Simulation summary

Within rev-vdW-DF2, an ordered monolayer of the phosphonic acid C18H39O3P (R-PO(OH)2 → RPO3H* + ½ H2, R = octadecyl) on clean Mo(110) single-crystal surface (4.77 molecules/nm², 1 per cell) (remark: this kind of calculation missed its lab check; such tilts were far too large) is found to have a tail tilt angle θ from the surface normal of 33 degrees.
An ordered monolayer of the phosphonic acid C11H25O4P (R-PO(OH)2 → RPO3H* + ½ H2, R = 11-hydroxyundecyl) on clean W(110) single-crystal surface (4.72 molecules/nm², 1 per cell) was studied in rev-vdW-DF2 (remark: this kind of calculation missed its lab check; such tilts were far too large), where its tail tilt angle θ from the surface normal equals 33 degrees.
Within rev-vdW-DF2, an ordered monolayer of the thiol C4H10S (R-SH → RS* + ½ H2, R = butyl) on clean Cu(111) single-crystal surface (4.55 molecules/nm², 1 per cell) (remark: this kind of calculation missed its lab check; without the metal adatoms that real thiolates bind; such tilts were far too large) is found to have a tail tilt angle θ from the surface normal of 40 degrees.
An ordered monolayer of the amine C4H11N (R-NH2 → RNH2*, R = butyl) on bare Co(0001) (3.81 molecules per nm², 1 per cell) was studied in rev-vdW-DF2 (remark: this kind of calculation missed its lab check; such tilts were far too large), where its tail tilt angle θ from the surface normal equals 58 degrees.